Calculated properties

Formula, Case, Theory, Remark, ΔE_diss(0 K) [eV]
gas-phase dissociation Al(vinyl)3 → Al(vinyl)2 + C2H3, -, r2SCAN-D4//ωB97X-D3(BJ), not checked against measurements, 3.64
the gas-phase dissociation Mg(NEt2)(OH) → Mg(OH) + NEt2, -, r2SCAN-D4//ωB97X-D3(BJ), not checked against measurements, 2.72
loss of SH from Se(SH)2 to give Se(SH) in the gas phase, -, ωB97M-V//ωB97X-D3(BJ), not checked against measurements, 2.14
gas-phase bond fission of WF2Cl yielding WF2 + Cl, -, r2SCAN-D4//ωB97X-D3(BJ), not checked against measurements; a ground state's spin is unsure, 4.45
gas-phase dissociation WO(OMe)2 → WO(OMe) + OCH3, -, ωB97M-V//ωB97X-D3(BJ), not checked against measurements, 4.92
gas-phase dissociation InH(OEt) → In(OEt) + H, -, ωB97M-V//ωB97X-D3(BJ), not checked against measurements, 0.91
gas-phase bond fission of SnF2Br yielding SnF2 + Br, -, PBE0-D3(BJ)//ωB97X-D3(BJ), not checked against measurements, 1.19
gas-phase dissociation AlMe(OSiMe3) → Al(OSiMe3) + CH3, -, ωB97M-V//ωB97X-D3(BJ), not checked against measurements, 1.25
the gas-phase dissociation LaI2(OH) → LaI(OH) + I, -, CCSD(T)//ωB97X-D3(BJ), not checked against measurements, 3.89
gas-phase dissociation Rh(CO)(PMe3) → Rh(CO) + PMe3, -, PBE0-D3(BJ)//ωB97X-D3(BJ), not checked against measurements, 1.86
gas-phase dissociation InMe2I → InMeI + CH3, -, CCSD(T)//ωB97X-D3(BJ), not checked against measurements, 2.63
loss of SiH3 from Si2H5Cl to give SiH2Cl in the gas phase, parent molecule: chlorodisilane, ωB97M-V//ωB97X-D3(BJ), not checked against measurements, 3.28
the gas-phase dissociation GaMe(NH3) → GaMe + NH3, -, PBE0-D3(BJ)//ωB97X-D3(BJ), not checked against measurements, 0.33
gas-phase bond fission of BH2(CO) yielding BH(CO) + H, -, PBE0-D3(BJ)//ωB97X-D3(BJ), not checked against measurements, 3.69
gas-phase dissociation EtOH → CH2OH + CH3, parent molecule: ethanol, CCSD(T)//ωB97X-D3(BJ), not checked against measurements, 3.67
loss of OH from GeF3(OH) to give GeF3 in the gas phase, -, PBE0-D3(BJ)//ωB97X-D3(BJ), not checked against measurements, 4.24
gas-phase dissociation MoO2Cl2(NMe3) → MoO2Cl2 + NMe3, -, r2SCAN-D4//ωB97X-D3(BJ), not checked against measurements, 0.85
gas-phase bond fission of RuH(CO)3 yielding Ru(CO)3 + H, -, ωB97M-V//ωB97X-D3(BJ), not checked against measurements, 2.78
gas-phase dissociation AsH(OMe) → As(OMe) + H, -, B2GP-PLYP-D3(BJ)//ωB97X-D3(BJ), not checked against measurements, 2.75
gas-phase bond fission of ZnHCl yielding ZnH + Cl, -, B2GP-PLYP-D3(BJ)//ωB97X-D3(BJ), not checked against measurements, 4.57
the gas-phase dissociation InMe(OEt) → In(OEt) + CH3, -, ωB97M-V//ωB97X-D3(BJ), not checked against measurements, 0.66
gas-phase bond fission of AlClBr yielding AlCl + Br, -, ωB97M-V//ωB97X-D3(BJ), not checked against measurements, 2.10
the gas-phase dissociation HfCp2(NH2)2 → HfCp2(NH2) + NH2, -, r2SCAN-D4//ωB97X-D3(BJ), not checked against measurements, 3.53
the gas-phase dissociation Hthd → (CH3)3CCCHC(O)C(CH3)3 + OH, "parent molecule: 2,2,6,6-tetramethyl-3,5-heptanedione (enol)", PBE0-D3(BJ)//ωB97X-D3(BJ), not checked against measurements, 5.10